Task: estimate the r²SCAN+rVV10 result for a gain peak (mostly the umbrella of CH3 bonded to N; the higher in wavenumber of 2 such) in the infrared difference spectrum (after less before, reacting groups only, field normal to the surface, 20 cm-1 line width) of the step Ge-H* + SiMe3(NMe2) → Ge-NMe2* + SiHMe3 on Ge(100)-(2×1)-H phase with all dimers doubly occupied as H–Ge–Ge–H (1.3 nm² cell) (remark: the product may have lower forms).
Answer: harmonic wavenumber 1446 cm-1

Task: estimate the rev-vdW-DF2 on r²SCAN+rVV10 geometries result for one N2 molecule in Si36O75H6 model of amorphous SiO2 with a 1:6 OH-to-Si ratio (at one cell's lowest site, centred 3.23 Å from the nearest atom of the undisturbed glass, closest contact N to O 3.16 Å) (remark: not checked against measurements; the glass is a bond-switching model).
Answer: solution energy (from the free gas, negative if bound) -0.29 eV

Task: estimate the DFT (r2SCAN) result for (10-10) cleavage of WC (tungsten monocarbide) (P-6m2, #187) (WC-type structure, cut between atomic planes 1.68 Å apart, with C outermost on one side and W on the other).
Answer: rigid separation energy (at a rigid opening of 1.05 Å) 5.701 J/m², rigid separation energy (at a rigid opening of 1.4 Å) 7.094 J/m², rigid separation energy (at a rigid opening of 1.9 Å) 8.120 J/m², rigid separation energy (at a rigid opening of 2.6 Å) 8.474 J/m², rigid separation energy (at a rigid opening of 3.6 Å) 8.583 J/m² and rigid separation energy (rigidly separated, far apart) 8.619 J/m²

Task: estimate the r²SCAN+rVV10 result for BF3 on a suspended single layer of MoS2 (coverage 0.72 per nm², intact).
Answer: net Bader charge on the adsorbate -0.04 e and vacuum level shift on adsorption 0.07 eV

Task: estimate the LC-ωPBE-D3(BJ)/SMD//B3LYP-D4 result for the Hf(OH)3-NHHf(OH)3 + HF reaction in water (Hf–N cleavage, cluster model of an oxidized Hf nitride surface) (3 further explicit waters, etchant at 1 mol/L, a path on which the metal first binds the new group) (remark: this method missed its lab check; includes the metal's uptake of water; the metal may hold too few waters; forms with a further bridge, which can be much lower, were left out).
Answer: Gibbs energy of the reactant complex relative to the separated reactants (25 °C) -160.6 kJ/mol, Gibbs energy of the first transition state relative to the separated reactants (Hf-F forms, 25 °C) -142.2 kJ/mol, Gibbs energy of the intermediate relative to the separated reactants (with the bond whole and a new group other than water on the metal, 25 °C) -193.3 kJ/mol and Gibbs energy of the product complex relative to the separated reactants (25 °C) -253.8 kJ/mol

Task: estimate the transition-state theory on HSE06-D3(BJ)//r²SCAN+rVV10 with a CCSD(T) cluster correction result for the reaction O-SiHCl2* + H → O-SiCl2* + H2 (hydrogen abstraction by a radical; following O-H* + SiHCl3 → O-SiHCl2* + HCl; the grafted Si is bonded to one O of the surface) on α-cristobalite SiO2(101) with 4.9 single silanols per nm² (1.63 nm² cell) (remark: not checked against measurements).
Answer: log10 of the rate of crossing the barrier in s⁻¹ (from the gas at 1 Torr, per free site, 100 °C) 3.8, log10 of the rate of crossing the barrier in s⁻¹ (from the gas at 1 Torr, per free site, 200 °C) 4.3, log10 of the rate of crossing the barrier in s⁻¹ (from the gas at 1 Torr, per free site, 300 °C) 4.6 and log10 of the rate of crossing the barrier in s⁻¹ (from the gas at 1 Torr, per free site, 400 °C) 4.9

Q: What does DFT (r2SCAN) give for a Zn atom (bonded to 4 O; 2.87 Å from the defect) at an O vacancy holding one H (charge -1; as H on metal; the missing O was bonded to 1 In and 3 Zn; nearest metals Zn at 1.5 Å, Zn at 1.7 Å, Zn at 1.8 Å, Zn at 2.6 Å and Zn at 2.9 Å) in amorphous indium-zinc oxide (1:3 In:Zn) (remark: not checked against measurements; a learned potential made the glass; metals trap two of the electrons, and in HSE06 such forms are almost never as stable as charge +1; without the cell's charged background, about 0.2 eV higher per unit of positive charge; with the core hole its sign may differ)?
A: The initial-state Zn 1s binding-energy shift (relative to its element's mean in the defect-free film) is -0.27 eV and the initial-state Zn 1s binding-energy shift (relative to the same atom without the defect) is -0.02 eV.

Q: What does hybrid DFT (HSE06) give for a N2 molecule at an interstitial site in amorphous InGaZnO with an In:Ga:Zn ratio of 1:1:2 (Fermi level at the conduction band minimum, against N2 gas) (remark: a learned potential made the glass; not checked against measurements; without dispersion)?
A: The standard deviation over sites beside voids of the formation energy (charge 0) is 0.48 eV.

Task: estimate the RPBE//rev-vdW-DF2 result for C2H2 adsorbed on Co/Si-terminated CoSi(100) (remark: the same calculation in rev-vdW-DF2 missed its lab check).
Answer: adsorption energy (negative if bound) -1.34 eV and formation energy (against CH4(g) and H2(g)) 3.20 eV

Task: estimate the DFT (r2SCAN) result for an In atom (bonded to 5 O; to 6 O without the defect; 3.72 Å from the defect) at interstitial H (charge -1; as H on metal; nearest metals Ga at 1.6 Å, Ga at 2.9 Å, Ga at 3.1 Å, In at 3.2 Å and In at 3.2 Å) in amorphous In-Ga-Zn oxide (In:Ga:Zn = 1:4:1) (remark: not checked against measurements; a learned potential made the glass; usually not the lowest form at this charge; includes a lasting rearrangement of the glass; without the cell's charged background, about 0.2 eV higher per unit of positive charge; with the core hole its sign may differ).
Answer: initial-state In 1s binding-energy shift (relative to its element's mean in the defect-free film) 0.14 eV and initial-state In 1s binding-energy shift (relative to the same atom without the defect) 0.12 eV

Q: What does harmonic transition-state theory on r²SCAN+rVV10//rev-vdW-DF2 give for the MoSi2(10-11) surface reaction COOH* → CO2* + H* (hexagonal crystal structure, Si-terminated slab) (remark: the same calculation in rev-vdW-DF2 missed its lab check on barriers)?
A: The log10 of the backward rate constant in s⁻¹ (300 °C, per site at unit coverages) is 2.8.

Task: estimate the HSE06//r²SCAN+rVV10 result for the silicon (110) surface, fully hydrogen-terminated with one H per top Si atom, after adsorbing 1.6 HF per nm² (1.25 nm² cell) (remark: a rebuilt layer, which a real surface needn't reach; r2SCAN+rVV10 missed its lab check on level shifts).
Answer: highest occupied level of the slab's upper half (relative to vacuum) -5.47 eV and lowest unoccupied level of the slab's upper half (relative to vacuum) -3.78 eV

Task: estimate the B2GP-PLYP-D3(BJ)//ωB97X-D3(BJ) result for gaseous HfI(NMe2)2⁻ (singlet, anion of: bis(dimethylamido)iodohafnium).
Answer: electronic energy of the triplet relative to the singlet 0.62 eV

Task: estimate the LC-ωPBE-D3(BJ)/SMD//B3LYP-D4 result for the reaction Si(OH)2(CH3)(OSiH3) + HCl → SiCl(OH)2(CH3) + SiH3(OH) in aqueous solution (undissociated molecules at 1 mol/L in pure water, no explicit solvent) (remark: checked against only a few measurements).
Answer: Gibbs energy of reaction at 25 °C 8.3 kJ/mol

Task: estimate the r²SCAN + Landauer transport result for the Mo-decorated Σ3(111)/[1-10] coherent twin GB in fcc-Cu (substituting for Cu, 3.01 solute atoms per nm²) (remark: this method missed its lab check on pure metals' clean boundaries; the solute hardly binds there; the solute's site lies off the boundary plane; may not be converged).
Answer: specific resistance added to the clean boundary's 0.889 fΩ m², specific resistance 0.914 fΩ m², mean electron reflection probability 50.5 % and Landauer conductance per area 0.5526 ×10¹⁵ S/m²

Q: What does hybrid DFT (HSE06) give for Co on Sc's site in ScAl7N8 (Cm) (an ordered alloy) (remark: less sure for a partly filled d or f shell; the host's gap may be too narrow; this method missed its lab check)?
A: The transition level above valence band (+2/+1) is 0.31 eV, the transition level below conduction band (+2/+1) is 5.07 eV, the transition level above valence band (+1/0) is 0.83 eV, the transition level below conduction band (+1/0) is 4.55 eV, the transition level above valence band (0/-1) is 2.33 eV and the transition level below conduction band (0/-1) is 3.04 eV.

Task: estimate the r²SCAN+rVV10 result for tungsten cluster (n = 6) on a bare alpha-phase MoO3(010) substrate (unreacted with the surface) (remark: this method missed its lab check; an atom lies within the surface; rests on an intact structure that is metastable against reacting with the surface; the flat form may be barely stable, or a saddle; the flat form isn't level).
Answer: energy of the heaped or upright form less the flat-lying form -1.37 eV

Task: estimate the DFT (LDA) result for Pca2₁ ZrO2 with 6.25% Co on cation sites, compensated by vacancies on 3.12% of O sites (stress-free, one quasi-random Zr30Co2O62 cell, uniform polarization reversal with the polar and spacer layers swapping roles) (remark: the same calculation in r2SCAN+rVV10 missed its lab check; real films switch at far lower fields).
Answer: intrinsic coercive field from the path's steepest slope (forward) 11.2 MV/cm and intrinsic coercive field from the path's steepest slope (backward) 6.0 MV/cm

Task: estimate the r²SCAN+rVV10 result for the reaction O-H* + W(NtBu)2(NMe2)2 → O-W(NtBu)2(NMe2)* + HNMe2 (first ligand exchange) on hydroxylated α-Al2O3(0001) with 15.3 bridging OH/nm² (1.37 nm² cell) (remark: other bonds change too).
Answer: length of the new W-O bond in the product 1.90 Å

Task: estimate the r²SCAN with HSE06 band edges result for Cu on Al's site in alpha-AlF3 (R-3c) (remark: such peaks were too low in GaN; this method missed its lab check on levels).
Answer: emission peak if radiative (electron capture at charge 0) 4.53 eV

Q: What does ωB97M-V without VV10//ωB97X-D3(BJ) give for gaseous ZnCl(NEtMe) (name: chloro(ethylmethylamido)zinc)?
A: The dipole moment is 2.41 D.

Q: What does RPBE//rev-vdW-DF2 give for CH3C(CH3)O adsorbed on Al-terminated γ-TiAl(110) (remark: the same calculation in rev-vdW-DF2 missed its lab check)?
A: The adsorption energy (negative if bound) is -0.31 eV and the formation energy (against CH4(g), H2O(g) and H2(g)) is 2.87 eV.

Q: What does r²SCAN-D4//ωB97X-D3(BJ) give for the gas-phase dissociation BMe2(OEt) → BMe2 + OEt (remark: not checked against measurements; a structure keeps a stray imaginary mode)?
A: The bond dissociation energy at 0 K is 5.45 eV.

Q: What does HSE06 on r²SCAN geometries give for a Zn atom (bonded to 3 O; to 5 O without the defect; 2.23 Å from the defect) at an O vacancy (charge +2; the missing O was bonded to 1 Ga and 3 Zn; nearest metals Zn at 2.2 Å, Ga at 2.5 Å, Zn at 2.6 Å, Zn at 2.7 Å and Zn at 3.4 Å) in amorphous In-Ga-Zn oxide (In:Ga:Zn = 1:3:6) (remark: such values missed their lab check; a learned potential made the glass)?
A: The quadrupole coupling C_Q of ⁶⁷Zn is 48.3 MHz.